Calculations on half-Heusler RuVSb with r2SCAN yield a frequency of the most intense IR-active phonon of 239 1/cm, an infrared intensity IIR of the strongest IR-active phonon of 2376 km/mol, an infrared intensity sum of 3474 km/mol and a highest LO frequency of the IR-active modes of 305 1/cm.
Calculations on monoclinic Nd₂O₄ [C2/m] with r2SCAN yield a frequency of the most intense IR-active phonon of 265 1/cm, an infrared intensity IIR of the strongest IR-active phonon of 1058 km/mol, an infrared intensity sum of 3734 km/mol and a highest LO frequency of the IR-active modes of 559 1/cm.
Calculations on tetragonal AgBS₂O₈ [P4/ncc] with r2SCAN yield a frequency of the most intense IR-active phonon of 1015 1/cm, an infrared intensity IIR of the strongest IR-active phonon of 2606 km/mol, an infrared intensity sum of 8534 km/mol and a highest LO frequency of the IR-active modes of 1402 1/cm.
With PBEsol+U, we obtain for orthorhombic MoWO₄ [Cmmm] a frequency of the most intense IR-active phonon of 549 1/cm, an infrared intensity IIR of the strongest IR-active phonon of 2609 km/mol, an infrared intensity sum of 7416 km/mol and a highest LO frequency of the IR-active modes of 725 1/cm.
Calculations on double perovskite TaScCa₂O₆ with r2SCAN yield a frequency of the most intense IR-active phonon of 224 1/cm, an infrared intensity IIR of the strongest IR-active phonon of 1462 km/mol, an infrared intensity sum of 12360 km/mol and a highest LO frequency of the IR-active modes of 746 1/cm.
Calculations on orthorhombic Bi₂La₄S₉ [Pnma] with r²SCAN+rVV10 and r²SCAN yield a frequency of the most intense IR-active phonon of 177 1/cm, an infrared intensity IIR of the strongest IR-active phonon of 1270 km/mol, an infrared intensity sum of 10023 km/mol and a highest LO frequency of the IR-active modes of 327 1/cm.
With r²SCAN+rVV10 and r²SCAN, we obtain for tetragonal Ga₂AgAsSe₂ [I4̄m2] a frequency of the most intense IR-active phonon of 219 1/cm, an infrared intensity IIR of the strongest IR-active phonon of 411 km/mol, an infrared intensity sum of 986 km/mol and a highest LO frequency of the IR-active modes of 288 1/cm.
Calculations on Ba2Sc2O5 [Pbam] with r2SCAN yield a frequency of the most intense IR-active phonon of 304 1/cm, an infrared intensity IIR of the strongest IR-active phonon of 1357 km/mol, an infrared intensity sum of 8344 km/mol and a highest LO frequency of the IR-active modes of 730 1/cm.
Calculations on orthorhombic Ag₂CaSiS₄ [I222] with r2SCAN yield a frequency of the most intense IR-active phonon of 504 1/cm, an infrared intensity IIR of the strongest IR-active phonon of 600 km/mol, an infrared intensity sum of 2907 km/mol and a highest LO frequency of the IR-active modes of 534 1/cm.
With r²SCAN+U and HSE06, we obtain for Fe2O(SO4)2 [C2/m] a frequency of the most intense IR-active phonon of 1139 1/cm, an infrared intensity IIR of the strongest IR-active phonon of 1948 km/mol, an infrared intensity sum of 13039 km/mol and a highest LO frequency of the IR-active modes of 1288 1/cm.
With r²SCAN+U and HSE06, we obtain for La2CuFeO6 [C2/m] a frequency of the most intense IR-active phonon of 332 1/cm, an infrared intensity IIR of the strongest IR-active phonon of 1812 km/mol, an infrared intensity sum of 10653 km/mol and a highest LO frequency of the IR-active modes of 642 1/cm.
Calculations on hexagonal Mg₃BO₃F₃ [P6₃/m] with r2SCAN yield a frequency of the most intense IR-active phonon of 1249 1/cm, an infrared intensity IIR of the strongest IR-active phonon of 2002 km/mol, an infrared intensity sum of 4875 km/mol and a highest LO frequency of the IR-active modes of 1342 1/cm.
With r²SCAN+U and HSE06, we obtain for monoclinic FeTeO₃F [P2₁/c] a frequency of the most intense IR-active phonon of 583 1/cm, an infrared intensity IIR of the strongest IR-active phonon of 1108 km/mol, an infrared intensity sum of 5113 km/mol and a highest LO frequency of the IR-active modes of 794 1/cm.
With r²SCAN+U and HSE06, we obtain for triclinic VMnO₃ [P1̄] a frequency of the most intense IR-active phonon of 535 1/cm, an infrared intensity IIR of the strongest IR-active phonon of 1070 km/mol, an infrared intensity sum of 5574 km/mol and a highest LO frequency of the IR-active modes of 781 1/cm.
Calculations on triclinic ErNaP₂S₆ [P1̄] with r2SCAN yield a frequency of the most intense IR-active phonon of 604 1/cm, an infrared intensity IIR of the strongest IR-active phonon of 966 km/mol, an infrared intensity sum of 2814 km/mol and a highest LO frequency of the IR-active modes of 639 1/cm.
With r²SCAN+rVV10 and r²SCAN, we obtain for orthorhombic AlBS₃ [Cmc2₁] a frequency of the most intense IR-active phonon of 459 1/cm, an infrared intensity IIR of the strongest IR-active phonon of 807 km/mol, an infrared intensity sum of 2511 km/mol and a highest LO frequency of the IR-active modes of 787 1/cm.